Calculated properties

HSE06 run on Bi2Sb2F15 (P1) finished: calculated direct gap E_g^dir = 5.37 eV, mass per unit volume = 4.74 g/cm³
r2SCAN run on Ti13Ta3N16 (Pm-3m) finished: compression modulus = 303 GPa
r2SCAN run on NbTaS3 (P6322) finished: rigidity modulus = 75 GPa, modulus of elasticity in tension = 183 GPa
r2SCAN run on La2Pt (Pnnm) finished: mass per unit volume = 7.62 g/cm³, decomposition energy (negative if stable) = 96 meV atom⁻¹, E_coh per atom = 5.33 eV atom⁻¹, density of states at the Fermi level = 0.93 per eV per atom